Simulation summary

Calculations on a neutral Mo antisite on the Se site (Mo_Se) (site 3 of 7) in W₃MoSe₇Te (Cm) (24-atom supercell) with r2SCAN+rVV10 yield a net spin moment of the cell of 2 μB and a largest spin moment on one atom of 1.610 μB.